Calculated properties

Within WC, Mg3ZnO4 (magnesium zinc oxide) (space group C2/m) (at 6 GPa) is found to have a calculated smallest direct gap of 3.978 eV.
BSbO4 (space group F-43m) was studied in r²SCAN, where its frequency of the lowest Γ-point optical mode (negative values denote imaginary frequencies) equals -192.2 cm^-1, its relative permittivity εr (electronic contribution, averaged over directions) equals 2.529, its orientationally averaged refractive index in the long-wavelength limit equals 1.590 and its refractive index difference ne − no equals 0.000.